DFT results

| Compound | Symmetry | Functional | Calculated E_g^dir [eV] | Calculated band gap in the presence of spin-orbit coupling [eV] | Calculated direct band gap with SOC [eV] |
|---|---|---|---|---|---|
| Li16Ta2ON8 | R-3 | DFT-HSE06 | 4.60 | 4.50 | 4.59 |